Relaxed structures from a DFT study of these cases, among others:
- the reaction ZrH* + F* + H2(g) → ZrH2* + HF(g) at the added Zr atom (originally bonded to 6 F) on β-ZrF4(100) with one added ZrF4 unit
- the reaction ZrH2* + 2 F* → ZrH2F2(g) at the added Zr atom (originally bonded to 6 F) on β-ZrF4(100) with one added ZrF4 unit
- the reaction Zr* + 4 F* → ZrF4(g) at the added Zr atom (originally bonded to 6 F) on β-ZrF4(100) with one added ZrF4 unit
- the reaction Zr* + 4 F* + 2 H2(g) → ZrH2F2(g) + 2 HF(g) at the added Zr atom (originally bonded to 6 F) on β-ZrF4(100) with one added ZrF4 unit
- the etch reaction ZrF4(s) + 2 H2(g) → ZrH2F2(g) + 2 HF(g) of bulk ZrF4 (C2/c)
- the reaction ZrH* + F* + SiH4(g) → ZrH2* + SiH3F(g) at the added Zr atom (originally bonded to 6 F) on β-ZrF4(100) with one added ZrF4 unit
- the reaction Zr* + 4 F* + 2 SiH4(g) → ZrH2F2(g) + 2 SiH3F(g) at the added Zr atom (originally bonded to 6 F) on β-ZrF4(100) with one added ZrF4 unit
- the added Zr atom (originally bonded to 6 F) carrying 1 H (the surface has 1 F fewer) on β-ZrF4(100) with one added ZrF4 unit

They can include metastable forms and reference structures, such as a clean host or a free molecule. Learned potentials proposed many of the starting structures, and made any amorphous part.

A slab (F130H2Zr33), relaxed in r2SCAN+rVV10 with the first 54 atoms held:
165
Lattice="12.5928 0 0 3.1541 12.1914 0 0 0 35" pbc="T T F"
F 8.293 0.229 6.013
F 3.203 1.425 6
F 3.574 6.325 6.014
F 11.076 7.521 6
F 10.513 4.226 6.604
F 6.764 6.041 6.618
F 5.794 10.322 6.604
F 14.638 12.137 6.617
F 1.495 4.386 6.896
F 9.369 10.482 6.896
F 5.878 0.895 7.079
F 13.751 6.991 7.079
F 4.005 3.724 7.285
F 11.879 9.819 7.285
Zr 4.113 1.719 7.613
Zr 2.83 5.574 7.57
Zr 11.987 7.815 7.613
Zr 10.704 11.67 7.57
F 10.845 2.102 8.087
F 6.126 8.197 8.088
F 8.74 5.354 8.188
F 4.021 11.45 8.188
F 11.486 5.972 8.32
F 6.767 12.068 8.32
F 4.787 5.819 8.4
F 12.66 11.915 8.4
Zr 11.532 0.152 8.48
Zr 10.416 4.125 8.471
Zr 6.812 6.248 8.48
Zr 5.697 10.221 8.471
F 7.436 0.999 9.049
F 2.662 2.151 9
F 2.717 7.094 9.049
F 10.536 8.247 9.001
F 0.376 1.393 9.327
F 5.309 2.244 9.284
F 8.855 3.015 9.265
F 12.305 3.808 9.312
F 6.688 4.335 9.289
F 8.249 7.488 9.327
F 13.182 8.34 9.285
F 4.135 9.111 9.265
F 7.586 9.904 9.312
F 14.561 10.431 9.289
F 2.225 4.56 9.396
F 10.1 10.656 9.396
F 10.72 0.757 10.428
Zr 7.088 2.545 10.386
Zr 1.327 2.974 10.4
F 10.132 5.055 10.414
F 6.001 6.853 10.428
Zr 2.369 8.641 10.386
Zr 9.201 9.069 10.4
F 5.413 11.15 10.414
F 6.198 0.956 11.429
F 1.826 1.181 11.441
F 14.051 7.052 11.444
F 11.003 9.47 11.443
F 8.64 1.635 11.484
F 3.078 3.333 11.504
F 8.034 4.043 11.461
F 13.373 4.648 11.532
F 9.713 7.298 11.454
F 3.908 7.733 11.509
F 3.312 10.144 11.479
F 8.696 10.737 11.547
F 12.291 2.449 11.567
F 5.622 3.488 11.558
F 7.558 8.557 11.561
F 13.504 9.548 11.562
Zr 9.379 5.384 12.343
F 7.488 6.181 12.331
Zr 4.667 11.486 12.348
F 12.214 0.085 12.391
Zr 10.606 1.461 12.37
F 10.306 3.486 12.371
Zr 5.887 7.556 12.358
F 5.567 9.576 12.384
F 6.668 11.792 12.746
F 5.081 5.702 12.767
F 11.389 5.695 12.789
F 12.968 11.769 12.752
F 4.579 1.794 13.131
F 2.682 5.166 13.107
Zr 13.401 5.978 13.148
Zr 4.305 3.821 13.185
Zr 12.158 9.912 13.166
F 10.57 11.315 13.16
Zr 8.68 12.105 13.158
F 12.483 7.886 13.256
F 10.397 8.948 13.807
F 6.874 1.323 13.933
F 2.217 7.339 13.93
F 1.527 0.668 13.957
F 9.298 1.777 13.964
F 13.092 4.037 14.027
F 8.637 4.3 14.005
F 9.349 6.713 13.965
F 4.614 7.899 14.038
F 7.088 7.928 14.048
F 14.155 9.754 14.02
F 8.281 10.203 14.005
F 11.815 1.872 14.078
F 2.675 2.849 14.088
F 6.199 3.675 14.086
F 3.988 10.416 14.097
F 4.86 0.25 15.118
Zr 0.982 2.308 15.14
Zr 7.826 2.718 15.137
F 4.12 4.619 15.112
F 12.797 6.227 15.141
Zr 8.842 8.456 15.057
Zr 3.08 8.8 15.093
F 12.017 10.532 15.117
F 10.661 7.667 15.975
F 8.144 0.877 16.118
F 9.591 3.067 16.147
F 13.868 8.26 16.113
F 9.752 9.99 16.133
F 0.232 0.642 16.173
F 3.423 7.006 16.234
F 2.615 1.479 16.266
F 6.072 2.298 16.267
F 1.841 3.955 16.293
F 8.283 6.892 16.322
F 7.374 9.205 16.297
F 7.442 4.347 16.405
F 4.767 9.133 16.413
F 12.165 3.015 16.475
F 15.21 10.267 16.463
F 13.333 11.837 16.938
Zr 12.335 7.182 16.994
Zr 4.534 1.172 17.068
Zr 3.34 5.129 17.085
F 11.437 5.358 17.097
Zr 11.225 11.199 17.146
F 5.384 5.514 17.169
F 6.789 11.487 17.248
F 6.212 0.003 17.435
F 4.054 3.205 17.407
F 12.134 9.292 17.45
F 13.985 6.148 17.612
Zr 15.128 11.815 17.829
Zr 7.34 5.798 17.902
Zr 6.064 9.69 17.935
Zr 10.718 3.451 17.964
F 6.307 7.612 18.04
F 4.473 11.21 18.071
F 9.189 4.858 18.154
F 11.781 1.513 18.469
H 10.136 10.213 18.45
F 9.361 2.344 18.696
F 11.214 7.339 18.71
F 11.727 11.864 18.836
F 4.331 1.14 18.939
F 7.901 9.66 18.885
F 3.43 5.298 18.95
F 8.585 7.083 19.018
F 14.612 10.81 19.33
F 11.692 4.076 19.46
F 6.757 4.916 19.451
Zr 9.73 8.734 19.58
F 5.305 9.394 19.633
F 11.228 9.237 20.598
H 8.794 8.736 21.144

A slab (F130H2Zr33), relaxed in r2SCAN+rVV10 with the first 54 atoms held:
165
Lattice="12.5928 0 0 3.1541 12.1914 0 0 0 35" pbc="T T F"
F 8.293 0.229 6.013
F 3.203 1.425 6
F 3.574 6.325 6.014
F 11.076 7.521 6
F 10.513 4.226 6.604
F 6.764 6.041 6.618
F 5.794 10.322 6.604
F 14.638 12.137 6.617
F 1.495 4.386 6.896
F 9.369 10.482 6.896
F 5.878 0.895 7.079
F 13.751 6.991 7.079
F 4.005 3.724 7.285
F 11.879 9.819 7.285
Zr 4.113 1.719 7.613
Zr 2.83 5.574 7.57
Zr 11.987 7.815 7.613
Zr 10.704 11.67 7.57
F 10.845 2.102 8.087
F 6.126 8.197 8.088
F 8.74 5.354 8.188
F 4.021 11.45 8.188
F 11.486 5.972 8.32
F 6.767 12.068 8.32
F 4.787 5.819 8.4
F 12.66 11.915 8.4
Zr 11.532 0.152 8.48
Zr 10.416 4.125 8.471
Zr 6.812 6.248 8.48
Zr 5.697 10.221 8.471
F 7.436 0.999 9.049
F 2.662 2.151 9
F 2.717 7.094 9.049
F 10.536 8.247 9.001
F 0.376 1.393 9.327
F 5.309 2.244 9.284
F 8.855 3.015 9.265
F 12.305 3.808 9.312
F 6.688 4.335 9.289
F 8.249 7.488 9.327
F 13.182 8.34 9.285
F 4.135 9.111 9.265
F 7.586 9.904 9.312
F 14.561 10.431 9.289
F 2.225 4.56 9.396
F 10.1 10.656 9.396
F 10.72 0.757 10.428
Zr 7.088 2.545 10.386
Zr 1.327 2.974 10.4
F 10.132 5.055 10.414
F 6.001 6.853 10.428
Zr 2.369 8.641 10.386
Zr 9.201 9.069 10.4
F 5.413 11.15 10.414
F 14.058 7.034 11.402
F 9.71 7.289 11.42
F 6.214 0.991 11.493
F 1.841 1.196 11.455
F 8.649 1.632 11.473
F 3.095 3.358 11.494
F 5.602 3.503 11.532
F 8.032 4.031 11.483
F 3.921 7.748 11.513
F 7.551 8.567 11.54
F 10.976 9.41 11.481
F 3.306 10.147 11.486
F 8.671 10.76 11.52
F 12.283 2.463 11.562
F 13.416 4.633 11.551
F 13.491 9.563 11.551
Zr 9.386 5.411 12.348
F 7.492 6.179 12.321
Zr 4.671 11.491 12.343
F 12.228 0.105 12.361
Zr 10.605 1.473 12.356
F 10.293 3.492 12.388
Zr 5.912 7.567 12.384
F 5.574 9.603 12.404
F 12.987 11.784 12.732
F 5.09 5.705 12.82
F 11.403 5.679 12.768
F 6.672 11.811 12.778
F 10.592 11.3 13.018
Zr 13.402 5.993 13.148
Zr 12.151 9.922 13.137
F 4.652 1.79 13.23
Zr 4.312 3.801 13.157
F 2.688 5.175 13.223
F 12.459 7.882 13.163
Zr 8.689 12.054 13.194
F 2.225 7.466 13.77
F 9.404 6.823 13.902
F 1.495 0.623 13.99
F 9.272 1.797 13.952
F 2.63 2.795 13.978
F 6.308 3.62 13.995
F 13.054 4.023 14.022
F 8.663 4.382 14.048
F 4.634 7.962 14.047
F 7.128 7.95 14.02
F 8.397 10.145 13.982
F 6.916 1.154 14.122
F 11.788 1.853 14.083
F 10.595 9.044 14.134
F 14.03 9.801 14.073
F 3.909 10.427 14.088
Zr 3.035 8.81 15.049
Zr 0.972 2.317 15.114
Zr 7.851 2.763 15.121
F 4.226 4.429 15.112
F 12.89 6.254 15.106
F 12.021 10.984 15.083
F 4.831 0.163 15.173
Zr 8.873 8.387 15.261
F 3.445 6.919 16.016
F 10.663 7.452 16.013
F 9.671 3.186 16.065
F 8 6.668 16.055
F 13.947 8.261 16.091
F 9.659 10.253 16.091
F 12.758 0.69 16.215
F 6.045 2.265 16.193
F 1.938 3.836 16.203
F 7.175 9.257 16.173
F 8.331 1.017 16.29
F 2.627 1.424 16.253
F 14.998 10.423 16.408
F 12.198 3.068 16.496
F 4.54 9.131 16.497
F 7.451 4.19 16.554
Zr 11.177 11.265 16.918
Zr 3.384 5.114 17.007
F 5.426 5.577 17.043
F 11.927 9.357 17.026
Zr 4.53 1.196 17.051
Zr 12.463 7.213 17.107
F 11.606 5.367 17.308
H 8.994 8.368 17.281
F 6.881 11.476 17.333
F 4.078 3.19 17.445
F 14.114 5.933 17.374
F 6.34 0.114 17.506
F 13.036 11.682 17.742
Zr 10.693 3.525 17.938
Zr 7.317 5.833 17.872
Zr 5.966 9.726 17.854
F 4.497 11.298 17.91
Zr 15.122 11.832 17.854
F 6.296 7.673 18.016
F 9.239 5.063 18.117
F 11.611 1.529 18.398
F 9.217 2.481 18.58
F 10.913 7.423 18.669
F 13.323 7.926 18.652
F 10.53 10.387 18.773
F 4.407 1.142 18.935
F 3.56 5.371 18.863
F 7.769 9.734 18.98
H 8.323 7.087 19.074
Zr 9.472 8.65 19.229
F 6.719 4.918 19.399
F 11.544 3.955 19.572
F 5.196 9.457 19.553
F 15.045 11.073 19.567
F 9.359 8.412 21.094

A slab (F130H2Zr33), relaxed in r2SCAN+rVV10 with the first 54 atoms held:
165
Lattice="12.5928 0 0 3.1541 12.1914 0 0 0 35" pbc="T T F"
F 8.293 0.229 6.013
F 3.203 1.425 6
F 3.574 6.325 6.014
F 11.076 7.521 6
F 10.513 4.226 6.604
F 6.764 6.041 6.618
F 5.794 10.322 6.604
F 14.638 12.137 6.617
F 1.495 4.386 6.896
F 9.369 10.482 6.896
F 5.878 0.895 7.079
F 13.751 6.991 7.079
F 4.005 3.724 7.285
F 11.879 9.819 7.285
Zr 4.113 1.719 7.613
Zr 2.83 5.574 7.57
Zr 11.987 7.815 7.613
Zr 10.704 11.67 7.57
F 10.845 2.102 8.087
F 6.126 8.197 8.088
F 8.74 5.354 8.188
F 4.021 11.45 8.188
F 11.486 5.972 8.32
F 6.767 12.068 8.32
F 4.787 5.819 8.4
F 12.66 11.915 8.4
Zr 11.532 0.152 8.48
Zr 10.416 4.125 8.471
Zr 6.812 6.248 8.48
Zr 5.697 10.221 8.471
F 7.436 0.999 9.049
F 2.662 2.151 9
F 2.717 7.094 9.049
F 10.536 8.247 9.001
F 0.376 1.393 9.327
F 5.309 2.244 9.284
F 8.855 3.015 9.265
F 12.305 3.808 9.312
F 6.688 4.335 9.289
F 8.249 7.488 9.327
F 13.182 8.34 9.285
F 4.135 9.111 9.265
F 7.586 9.904 9.312
F 14.561 10.431 9.289
F 2.225 4.56 9.396
F 10.1 10.656 9.396
F 10.72 0.757 10.428
Zr 7.088 2.545 10.386
Zr 1.327 2.974 10.4
F 10.132 5.055 10.414
F 6.001 6.853 10.428
Zr 2.369 8.641 10.386
Zr 9.201 9.069 10.4
F 5.413 11.15 10.414
F 6.21 0.963 11.446
F 1.807 1.182 11.44
F 14.053 7.061 11.448
F 9.711 7.295 11.449
F 11.021 9.467 11.404
F 8.645 1.643 11.491
F 3.078 3.307 11.517
F 8.036 4.044 11.462
F 13.371 4.653 11.52
F 3.91 7.733 11.509
F 13.495 9.56 11.537
F 3.309 10.147 11.48
F 8.7 10.755 11.519
F 12.278 2.457 11.561
F 5.632 3.491 11.576
F 7.558 8.558 11.567
F 7.489 6.183 12.334
Zr 4.665 11.493 12.35
F 12.211 0.093 12.399
Zr 10.606 1.464 12.374
F 10.3 3.489 12.397
Zr 9.377 5.382 12.354
Zr 5.887 7.558 12.357
F 5.568 9.583 12.39
F 6.66 11.829 12.719
F 12.97 11.77 12.742
F 5.094 5.7 12.778
F 11.394 5.697 12.776
F 4.594 1.789 13.134
F 2.684 5.144 13.074
Zr 13.407 5.971 13.144
Zr 12.159 9.908 13.129
F 10.572 11.307 13.127
Zr 4.311 3.817 13.199
Zr 8.676 12.091 13.163
F 12.5 7.891 13.263
F 10.377 8.94 13.718
F 2.243 7.295 13.941
F 8.157 10.151 13.872
F 1.519 0.691 13.971
F 6.868 1.288 13.98
F 9.295 1.758 13.987
F 13.124 4.018 14.01
F 8.622 4.275 14.032
F 9.352 6.72 13.954
F 4.606 7.916 14.027
F 14.181 9.73 13.959
F 11.809 1.893 14.082
F 7.071 7.907 14.071
F 3.977 10.446 14.091
F 2.723 2.842 14.161
F 6.178 3.635 14.16
Zr 8.832 8.499 15.016
F 4.826 0.24 15.128
F 4.12 4.705 15.093
F 12.749 6.198 15.113
Zr 3.075 8.814 15.075
F 12.11 10.55 15.094
Zr 0.976 2.319 15.167
Zr 7.835 2.681 15.181
F 9.741 10.383 15.619
F 10.661 7.799 15.932
F 13.92 8.2 16.048
F 8.133 0.766 16.141
F 12.722 0.668 16.177
F 9.592 2.988 16.212
F 8.265 6.895 16.227
F 2.562 1.462 16.329
F 1.855 3.979 16.29
F 3.498 7.063 16.286
F 4.751 9.255 16.333
F 7.487 9.284 16.341
F 6.132 2.222 16.357
F 15.072 10.324 16.438
F 12.166 3.085 16.489
F 7.487 4.319 16.47
Zr 12.339 7.205 16.967
Zr 11.081 11.002 17.037
Zr 4.52 1.163 17.079
Zr 3.363 5.155 17.073
F 11.365 5.43 17.128
F 5.418 5.476 17.213
F 4.07 3.2 17.32
F 12.274 9.318 17.256
F 6.767 11.508 17.265
F 13.07 11.773 17.467
F 13.992 6.165 17.58
H 9.905 9.492 17.595
F 9.354 12.084 17.556
Zr 7.389 5.892 17.89
F 6.25 7.659 17.905
Zr 6.006 9.712 17.924
Zr 15.077 11.817 17.85
Zr 10.717 3.497 18.005
F 4.441 11.263 18.016
F 9.198 4.917 18.235
F 11.742 1.529 18.441
F 11.382 7.598 18.676
F 9.376 2.397 18.796
F 8.596 7.35 18.821
F 4.339 1.181 18.947
F 3.41 5.237 18.944
F 7.726 9.733 19.014
F 11.1 10.667 19.081
F 11.795 4.071 19.441
F 6.811 5.217 19.54
F 5.07 9.317 19.509
F 14.796 10.927 19.481
Zr 9.717 9.034 19.561
H 10.207 7.765 20.782
F 9.348 10.159 21.023

A slab (F130H2Zr33), relaxed in r2SCAN+rVV10 with the first 54 atoms held:
165
Lattice="12.5928 0 0 3.1541 12.1914 0 0 0 35" pbc="T T F"
F 8.293 0.229 6.013
F 3.203 1.425 6
F 3.574 6.325 6.014
F 11.076 7.521 6
F 10.513 4.226 6.604
F 6.764 6.041 6.618
F 5.794 10.322 6.604
F 14.638 12.137 6.617
F 1.495 4.386 6.896
F 9.369 10.482 6.896
F 5.878 0.895 7.079
F 13.751 6.991 7.079
F 4.005 3.724 7.285
F 11.879 9.819 7.285
Zr 4.113 1.719 7.613
Zr 2.83 5.574 7.57
Zr 11.987 7.815 7.613
Zr 10.704 11.67 7.57
F 10.845 2.102 8.087
F 6.126 8.197 8.088
F 8.74 5.354 8.188
F 4.021 11.45 8.188
F 11.486 5.972 8.32
F 6.767 12.068 8.32
F 4.787 5.819 8.4
F 12.66 11.915 8.4
Zr 11.532 0.152 8.48
Zr 10.416 4.125 8.471
Zr 6.812 6.248 8.48
Zr 5.697 10.221 8.471
F 7.436 0.999 9.049
F 2.662 2.151 9
F 2.717 7.094 9.049
F 10.536 8.247 9.001
F 0.376 1.393 9.327
F 5.309 2.244 9.284
F 8.855 3.015 9.265
F 12.305 3.808 9.312
F 6.688 4.335 9.289
F 8.249 7.488 9.327
F 13.182 8.34 9.285
F 4.135 9.111 9.265
F 7.586 9.904 9.312
F 14.561 10.431 9.289
F 2.225 4.56 9.396
F 10.1 10.656 9.396
F 10.72 0.757 10.428
Zr 7.088 2.545 10.386
Zr 1.327 2.974 10.4
F 10.132 5.055 10.414
F 6.001 6.853 10.428
Zr 2.369 8.641 10.386
Zr 9.201 9.069 10.4
F 5.413 11.15 10.414
F 14.097 7.049 11.44
F 9.71 7.294 11.432
F 6.192 0.975 11.457
F 1.837 1.19 11.459
F 8.638 1.628 11.481
F 3.105 3.352 11.479
F 5.613 3.484 11.546
F 8.03 4.037 11.469
F 3.93 7.748 11.511
F 10.973 9.433 11.483
F 13.5 9.596 11.542
F 3.314 10.143 11.48
F 8.673 10.752 11.527
F 12.286 2.454 11.562
F 13.414 4.625 11.578
F 7.554 8.561 11.551
Zr 9.386 5.393 12.327
F 7.495 6.183 12.329
F 12.221 0.094 12.367
Zr 10.61 1.47 12.36
F 10.295 3.486 12.362
Zr 5.888 7.56 12.372
F 5.578 9.592 12.41
Zr 4.668 11.481 12.356
F 5.082 5.699 12.793
F 11.393 5.676 12.752
F 6.678 11.793 12.79
F 12.987 11.789 12.764
F 12.469 7.891 13.094
Zr 12.182 9.921 13.145
F 10.587 11.292 13.07
F 4.62 1.792 13.222
Zr 4.295 3.809 13.164
F 2.685 5.183 13.192
Zr 13.386 6 13.196
Zr 8.7 12.084 13.163
F 9.41 6.783 13.913
F 2.201 7.404 13.921
F 1.491 0.61 13.987
F 6.924 1.244 14.004
F 9.302 1.811 13.959
F 2.59 2.813 13.951
F 6.269 3.663 14.016
F 8.663 4.369 14.021
F 7.113 7.931 14.03
F 8.404 10.135 13.984
F 11.81 1.869 14.077
F 13.059 4.084 14.109
F 4.62 7.93 14.051
F 10.596 8.993 14.08
F 14.039 9.75 14.104
F 3.906 10.396 14.086
F 4.931 0.153 15.139
Zr 0.977 2.301 15.133
Zr 7.842 2.769 15.115
F 4.171 4.455 15.119
F 12.694 6.367 15.096
Zr 8.873 8.391 15.108
F 11.997 10.868 15.109
Zr 3.07 8.794 15.151
F 9.621 3.173 16.099
F 3.524 6.953 16.145
F 8.277 0.969 16.212
F 2.685 1.405 16.162
F 6.062 2.275 16.19
F 8.101 6.785 16.197
F 10.476 7.61 16.182
F 13.991 8.262 16.218
F 9.705 10.058 16.239
F 0.235 0.684 16.255
F 1.94 3.753 16.271
F 7.368 9.156 16.282
F 15.091 10.427 16.428
F 12.162 3.057 16.493
F 7.421 4.279 16.472
F 4.685 9.183 16.506
Zr 4.538 1.174 17.033
Zr 11.194 11.244 16.974
Zr 3.356 5.094 17.051
F 5.406 5.522 17.15
Zr 12.386 7.22 17.203
F 12.016 9.37 17.178
F 6.835 11.462 17.186
F 14.062 5.889 17.261
F 6.307 0.084 17.442
F 11.484 5.384 17.357
F 4.092 3.163 17.46
F 13.114 11.756 17.61
Zr 7.326 5.807 17.921
Zr 15.186 11.806 17.92
Zr 10.701 3.445 17.976
Zr 6.131 9.705 17.952
F 6.263 7.645 18.09
F 4.527 11.217 18.076
F 9.144 4.821 18.211
F 11.792 1.512 18.482
F 9.328 2.228 18.543
H 10.922 7.487 18.558
F 8.083 9.746 18.727
F 13.274 7.694 18.801
F 4.348 1.05 18.905
F 3.442 5.315 18.91
F 8.584 7.159 18.88
F 10.635 10.606 18.853
F 6.71 4.982 19.49
F 11.502 3.935 19.612
Zr 9.797 8.75 19.563
F 14.907 10.939 19.556
F 5.599 9.594 19.747
F 11.213 8.805 20.791
H 8.73 8.506 21.017

A slab (F130H2Zr33), relaxed in r2SCAN+rVV10 with the first 54 atoms held:
165
Lattice="12.5928 0 0 3.1541 12.1914 0 0 0 35" pbc="T T F"
F 8.293 0.229 6.013
F 3.203 1.425 6
F 3.574 6.325 6.014
F 11.076 7.521 6
F 10.513 4.226 6.604
F 6.764 6.041 6.618
F 5.794 10.322 6.604
F 14.638 12.137 6.617
F 1.495 4.386 6.896
F 9.369 10.482 6.896
F 5.878 0.895 7.079
F 13.751 6.991 7.079
F 4.005 3.724 7.285
F 11.879 9.819 7.285
Zr 4.113 1.719 7.613
Zr 2.83 5.574 7.57
Zr 11.987 7.815 7.613
Zr 10.704 11.67 7.57
F 10.845 2.102 8.087
F 6.126 8.197 8.088
F 8.74 5.354 8.188
F 4.021 11.45 8.188
F 11.486 5.972 8.32
F 6.767 12.068 8.32
F 4.787 5.819 8.4
F 12.66 11.915 8.4
Zr 11.532 0.152 8.48
Zr 10.416 4.125 8.471
Zr 6.812 6.248 8.48
Zr 5.697 10.221 8.471
F 7.436 0.999 9.049
F 2.662 2.151 9
F 2.717 7.094 9.049
F 10.536 8.247 9.001
F 0.376 1.393 9.327
F 5.309 2.244 9.284
F 8.855 3.015 9.265
F 12.305 3.808 9.312
F 6.688 4.335 9.289
F 8.249 7.488 9.327
F 13.182 8.34 9.285
F 4.135 9.111 9.265
F 7.586 9.904 9.312
F 14.561 10.431 9.289
F 2.225 4.56 9.396
F 10.1 10.656 9.396
F 10.72 0.757 10.428
Zr 7.088 2.545 10.386
Zr 1.327 2.974 10.4
F 10.132 5.055 10.414
F 6.001 6.853 10.428
Zr 2.369 8.641 10.386
Zr 9.201 9.069 10.4
F 5.413 11.15 10.414
F 14.055 7.06 11.445
F 9.738 7.295 11.404
F 6.212 0.982 11.47
F 1.827 1.189 11.45
F 8.652 1.624 11.471
F 3.074 3.339 11.516
F 5.603 3.503 11.543
F 8.036 4.015 11.482
F 13.384 4.652 11.534
F 3.911 7.745 11.517
F 10.998 9.444 11.467
F 3.305 10.145 11.484
F 8.695 10.762 11.518
F 12.288 2.461 11.569
F 7.566 8.563 11.562
F 13.493 9.562 11.556
Zr 9.38 5.408 12.323
F 7.48 6.167 12.274
F 12.229 0.099 12.365
Zr 10.61 1.474 12.358
F 10.304 3.497 12.383
Zr 5.9 7.562 12.386
F 5.571 9.591 12.405
Zr 4.669 11.482 12.351
F 6.67 11.818 12.744
F 5.075 5.712 12.804
F 11.39 5.684 12.827
F 12.998 11.784 12.762
Zr 12.172 9.921 13.143
F 10.603 11.331 13.087
F 4.625 1.799 13.182
Zr 4.3 3.815 13.179
F 2.676 5.167 13.154
Zr 13.401 5.978 13.158
Zr 8.684 12.07 13.178
F 12.475 7.878 13.251
F 9.319 6.809 13.836
F 9.272 1.817 13.936
F 2.217 7.403 13.901
F 8.306 10.162 13.94
F 1.514 0.642 13.984
F 6.889 1.241 14.05
F 6.247 3.675 14.028
F 13.069 3.962 13.996
F 8.642 4.38 14.018
F 7.078 7.901 14.042
F 10.504 9.063 13.964
F 11.784 1.816 14.104
F 2.676 2.818 14.09
F 4.603 7.945 14.072
F 14.091 9.763 14.058
F 3.936 10.416 14.109
F 4.822 0.219 15.143
Zr 0.968 2.292 15.142
Zr 7.833 2.787 15.088
F 4.147 4.572 15.114
Zr 8.89 8.415 15.148
Zr 3.049 8.808 15.123
F 12.099 10.814 15.127
F 13.016 6.116 15.162
F 10.848 7.357 15.604
F 9.686 10.41 15.928
F 9.623 3.18 16.073
F 8.121 6.709 16.135
F 0.206 0.615 16.227
F 8.317 0.99 16.18
F 6.068 2.283 16.198
F 3.402 7.009 16.189
F 13.823 8.314 16.207
F 7.272 9.241 16.17
F 2.599 1.447 16.295
F 1.843 3.899 16.287
F 15.072 10.378 16.429
F 12.15 2.945 16.514
F 7.4 4.265 16.464
F 4.659 9.176 16.538
Zr 11.164 11.31 16.912
Zr 4.532 1.225 17.046
Zr 12.293 7.091 17.006
H 9.272 8.45 16.998
Zr 3.319 5.144 17.067
F 5.373 5.576 17.124
F 11.605 9.22 17.105
F 11.577 5.215 17.253
F 6.904 11.503 17.304
F 4.068 3.22 17.382
F 6.339 0.164 17.5
F 14.051 6.085 17.587
F 13.112 11.636 17.585
H 10.496 7.11 17.761
Zr 7.327 5.798 17.88
Zr 6.18 9.7 17.918
Zr 15.202 11.76 17.902
Zr 10.658 3.364 17.964
F 6.318 7.641 18.04
F 4.547 11.225 18.07
F 9.177 4.812 18.151
F 11.73 1.443 18.504
F 9.257 2.165 18.5
F 8.154 9.628 18.699
F 10.71 10.589 18.803
F 4.385 1.193 18.924
F 3.493 5.275 18.931
Zr 10.05 8.553 18.863
F 8.554 7.07 18.994
F 12.19 7.824 18.955
F 6.711 4.855 19.385
F 14.907 10.808 19.497
F 11.437 3.908 19.596
F 5.636 9.554 19.714
F 10.042 8.398 20.74
